crystal	symmetry	theory	result
SrLaF₅	P4/mmm	GGA-PBEsol	mean atomic volume 14 Å³/atom
Cd₇Sn₂	P3̄1m	MACE-MPA-0 (machine-learned potential)	lowest zone-centre optic mode frequency (negative when imaginary) 18.52 cm-1